DFT results

formula	case	method	remark	stacking fault energy [J/m²]
the I1 stacking fault on (0 0 0 1) with displacement vector 1/6[2 0 -2 3] in hcp Ru	-	r²SCAN	not checked against measurements	0.363
intrinsic stacking fault on (1 1 1) with displacement vector 1/6[1 1 -2] in fcc Rh	-	PBEsol	not checked against measurements	0.228
the stacking fault on (1 1 0) with displacement vector 1/4[1 -1 1] in C11b WSi2	-	RPBE	not checked against measurements	0.467
stacking fault on (0 0 1) with displacement vector 1/4[1 1 0] in C54 TiSi2	axes chosen with a < b < c	r²SCAN	not checked against measurements	0.187